First-principles data

wurtzite-structure ZnO with an overall cation-site Mg fraction of 50% and the dopants filling adjacent cation layers along c in turn, supercell of Zn<sub>24</sub>Mg<sub>24</sub>O<sub>48</sub>, σ<sub>ij</sub> = 0 for all components
functional: r2SCAN+rVV10
remark: this method missed its lab check
high-frequency dielectric constant perpendicular to the c axis: 3.49
ε<sub>∞</sub> parallel to c: 3.42

[InF<sub>5</sub>(H<sub>2</sub>O)]2- in aqueous media, octahedrally coordinated, singlet spin state
functional: B3LYP-D4/C-PCM with 12 explicit outer waters
av. In–F bond distance: 2.110 Å
average In–O<sub>w</sub> bond distance: 2.221 Å
number of hydrogen bonds accepted from the solute by outer-shell water molecules: 2
number of solute–outer water hydrogen bonds with the solute as acceptor: 9